{"compound": "a Ge dangling bond (backed by three Ge) near the interface of HfO2 on Ge(001)", "system": "0.7 Å into the Ge from interface 2, the lower (001) face of Ge against HfO2, total charge -1, reaction: Ge-H + H in a bond of the channel → bare Ge + H2", "method": "r2SCAN", "remark": "one path at one site in one model; the bonds that change differ from those named; not checked against measurements", "energy of the initial state relative to the neutral dangling bond alone, H2 in the gas and an electron at the conduction edge of Ge [eV]": 0.31, "energy of the transition state relative to the neutral dangling bond alone, H2 in the gas and an electron at the conduction edge of Ge [eV]": 1.02, "energy of the final state relative to the neutral dangling bond alone, H2 in the gas and an electron at the conduction edge of Ge [eV]": -0.51}